compound  system  theory  remark  initial-state oxygen 1s core-electron binding energy minus its mean value in the film without defects [eV]  initial-state O 1s core-level binding energy shift relative to the same atom in the defect-free structure [eV]
amorphous InGaZnO4 (a-InGaZnO4)  O atom (bonded to 2 In, 1 Ga and 1 Zn; 2.64 Å from the defect) at interstitial H (charge -1; as H on metal; nearest metals In at 1.8 Å, In at 1.8 Å, Ga at 2.7 Å, Ga at 3.1 Å and In at 3.2 Å)  r2SCAN  not checked against measurements; a learned potential made the glass; usually not the lowest form at this charge; without the cell's charged background, about 0.2 eV higher per unit of positive charge; with the core hole its sign may differ  -0.11  -0.16